DFT results

At the scalar-relativistic LDA level, an isolated pair of neutral Re and Bi atoms (lowest electronic state found, relative to the separate atoms) (remark: not checked against measurements; lacks spin-orbit coupling, which matters here) shows an interaction energy (1.2 Å apart) of 150.1 eV, an interaction energy (1.3 Å apart) of 97.87 eV, an interaction energy (1.4 Å apart) of 64.02 eV, an interaction energy (1.5 Å apart) of 42.03 eV, an interaction energy (1.6 Å apart) of 26.67 eV and an interaction energy (1.8 Å apart) of 8.569 eV.
According to scalar-relativistic r²SCAN, an isolated pair of neutral O and Os atoms (lowest electronic state found, relative to the separate atoms) (remark: not checked against measurements) has an interaction energy (0.2 Å apart) of 9487.7 eV, an interaction energy (0.25 Å apart) of 5829.4 eV, an interaction energy (0.3 Å apart) of 3778.2 eV, an interaction energy (0.35 Å apart) of 2517.5 eV, an interaction energy (0.4 Å apart) of 1734.7 eV and an interaction energy (0.45 Å apart) of 1233.2 eV.
According to scalar-relativistic MP2, the isolated neutral Cu–Kr diatomic system (zero of energy at infinitely separated atoms, lowest electronic state obtained) (remark: not checked against measurements) has an interaction energy (1.4 Å apart) of 17.89 eV, an interaction energy (1.5 Å apart) of 11.31 eV, an interaction energy (1.6 Å apart) of 7.101 eV, an interaction energy (1.8 Å apart) of 2.776 eV, an interaction energy (2 Å apart) of 1.135 eV and an interaction energy (2.2 Å apart) of 0.527 eV.
At the scalar-relativistic ωB97M-V level, the isolated neutral Ru–Cd diatomic system (zero of energy at infinitely separated atoms, lowest electronic state obtained) (remark: not checked against measurements) shows an interaction energy (2.4 Å apart) of -0.081 eV and an interaction energy (2.6 Å apart) of -0.348 eV.
According to scalar-relativistic ωB97M-V, the isolated neutral S–Zn diatomic system (zero of energy at infinitely separated atoms, lowest electronic state obtained) (remark: not checked against measurements) has an interaction energy (0.5 Å apart) of 932.7 eV, an interaction energy (0.6 Å apart) of 521.4 eV, an interaction energy (0.7 Å apart) of 288.7 eV, an interaction energy (0.8 Å apart) of 166.9 eV, an interaction energy (0.9 Å apart) of 101.4 eV and an interaction energy (1 Å apart) of 63.91 eV.
At the scalar-relativistic LDA level, an isolated pair of neutral Ag and Lu atoms (lowest electronic state found, relative to the separate atoms) (remark: not checked against measurements) shows an interaction energy (1.5 Å apart) of 22.37 eV, an interaction energy (1.6 Å apart) of 13.58 eV, an interaction energy (1.8 Å apart) of 4.142 eV, an interaction energy (2 Å apart) of 0.050 eV, an interaction energy (2.2 Å apart) of -1.753 eV and an interaction energy (2.4 Å apart) of -2.493 eV.
According to scalar-relativistic LDA, an isolated pair of neutral K and Ni atoms (lowest electronic state found, relative to the separate atoms) (remark: not checked against measurements) has an interaction energy (1.1 Å apart) of 36.99 eV, an interaction energy (1.2 Å apart) of 21.84 eV, an interaction energy (1.3 Å apart) of 12.24 eV, an interaction energy (1.4 Å apart) of 6.303 eV, an interaction energy (1.5 Å apart) of 2.752 eV and an interaction energy (1.6 Å apart) of 0.703 eV.
According to scalar-relativistic PBE0, the isolated neutral H–Ti diatomic system (zero of energy at infinitely separated atoms, lowest electronic state obtained) (remark: not checked against measurements) has an interaction energy (0.05 Å apart) of 4496.2 eV, an interaction energy (0.07 Å apart) of 2868.6 eV, an interaction energy (0.1 Å apart) of 1711.5 eV, an interaction energy (0.125 Å apart) of 1213.0 eV, an interaction energy (0.15 Å apart) of 906.3 eV and an interaction energy (0.2 Å apart) of 560.2 eV.
At the scalar-relativistic ωB97M-V level, the isolated neutral Al–Pb diatomic system (zero of energy at infinitely separated atoms, lowest electronic state obtained) (remark: not checked against measurements; lacks spin-orbit coupling, which matters here) shows an interaction energy (1.6 Å apart) of 11.29 eV, an interaction energy (1.8 Å apart) of 4.397 eV, an interaction energy (2 Å apart) of 1.079 eV, an interaction energy (2.2 Å apart) of -0.693 eV and an interaction energy (2.4 Å apart) of -1.594 eV.
According to scalar-relativistic LDA, an isolated pair of neutral C and W atoms (lowest electronic state found, relative to the separate atoms) (remark: not checked against measurements) has an interaction energy (0.5 Å apart) of 669.5 eV, an interaction energy (0.6 Å apart) of 370.1 eV and an interaction energy (0.7 Å apart) of 209.9 eV.
At the scalar-relativistic Hartree-Fock level, the isolated neutral P–Sn diatomic system (zero of energy at infinitely separated atoms, lowest electronic state obtained) (remark: not checked against measurements) shows an interaction energy (0.25 Å apart) of 8017.9 eV, an interaction energy (0.3 Å apart) of 5352.9 eV, an interaction energy (0.35 Å apart) of 3708.8 eV, an interaction energy (0.4 Å apart) of 2607.0 eV, an interaction energy (0.45 Å apart) of 1882.9 eV and an interaction energy (0.5 Å apart) of 1396.9 eV.
According to scalar-relativistic Hartree-Fock, the isolated neutral He–Ca diatomic system (zero of energy at infinitely separated atoms, lowest electronic state obtained) (remark: not checked against measurements) has an interaction energy (0.05 Å apart) of 8190.0 eV, an interaction energy (0.07 Å apart) of 5231.4 eV, an interaction energy (0.1 Å apart) of 3123.5 eV, an interaction energy (0.125 Å apart) of 2212.5 eV, an interaction energy (0.15 Å apart) of 1652.0 eV and an interaction energy (0.2 Å apart) of 1022.2 eV.
At the scalar-relativistic LDA level, an isolated pair of neutral Ne and W atoms (lowest electronic state found, relative to the separate atoms) (remark: not checked against measurements; lacks spin-orbit coupling, which matters here) shows an interaction energy (0.8 Å apart) of 192.2 eV, an interaction energy (0.9 Å apart) of 118.1 eV, an interaction energy (1 Å apart) of 74.59 eV, an interaction energy (1.1 Å apart) of 47.75 eV, an interaction energy (1.2 Å apart) of 30.92 eV and an interaction energy (1.3 Å apart) of 20.05 eV.
At the scalar-relativistic MP2 level, an isolated pair of neutral Xe and W atoms (lowest electronic state found, relative to the separate atoms) (remark: not checked against measurements; lacks spin-orbit coupling, which matters here) shows an interaction energy (2 Å apart) of 6.016 eV, an interaction energy (2.4 Å apart) of 1.273 eV, an interaction energy (2.6 Å apart) of 0.513 eV, an interaction energy (2.8 Å apart) of 0.178 eV, an interaction energy (3 Å apart) of 0.027 eV and an interaction energy (3.25 Å apart) of -0.050 eV.
At the scalar-relativistic LDA level, the isolated neutral Ti–Ba diatomic system (zero of energy at infinitely separated atoms, lowest electronic state obtained) (remark: not checked against measurements) shows an interaction energy (1.3 Å apart) of 48.68 eV, an interaction energy (1.4 Å apart) of 31.88 eV, an interaction energy (1.5 Å apart) of 20.65 eV, an interaction energy (1.6 Å apart) of 13.04 eV, an interaction energy (1.8 Å apart) of 4.451 eV and an interaction energy (2 Å apart) of 0.704 eV.
According to scalar-relativistic CCSD(T), the isolated neutral Se–Au diatomic system (zero of energy at infinitely separated atoms, lowest electronic state obtained) (remark: not checked against measurements) has an interaction energy (1.8 Å apart) of 2.254 eV, an interaction energy (2 Å apart) of -1.145 eV and an interaction energy (2.2 Å apart) of -2.197 eV.